Simulation summary

compound & symmetry & case & method & remark & elastic modulus C$_{44}$ [GPa] & Voigt-Reuss-Hill Poisson ratio ν$_{VRH}$ & v$_{L}$ (polycrystal) [km s⁻¹] & S-wave velocity of the polycrystalline material [km s⁻¹] & elastic Debye temperature θ$_{D}$ [K] & observed \\
\hline
PbSrTa$_{2}$O$_{6}$ & P4/mmm, no. 123 & - & MACE-MPA-0 (machine-learned potential) & doubtful: the cell is unstable against strain in DFT & 47.81 & 0.332 & 5.394 & 2.703 & 378.9 & - \\
Ta$_{2}$NbC$_{3}$ & P3, no. 143 & - & SevenNet-l3i5 (machine-learned potential) & - & 117.2 & 0.359 & 5.591 & 2.623 & 382.9 & - \\
InP & P6$_{3}$mc, no. 186 & with the lattice vectors of InAs & GGA-PBEsol & - & 25.50 & 0.190 & 4.252 & 2.631 & 283.7 & InP (zincblende, F-43m): Poisson's ratio 0.37 (single crystal, 300 K, stress and strain within (111) plane, derived from measured elastic constants, ultrasound velocity); unstrained InP (F-43m): longitudinal speed of sound 4.99 km/s, transverse speed of sound 3.1 km/s; unstrained InP (zincblende, F-43m): Debye temperature 321 K (0 K) \\
Ac$_{2}$ZnGe & Fm$\bar{3}$m, no. 225 & with the lattice vectors of Ac$_{2}$ZnSn & GGA-PBEsol & - & 19.04 & 0.287 & 2.705 & 1.478 & 156.6 & - \\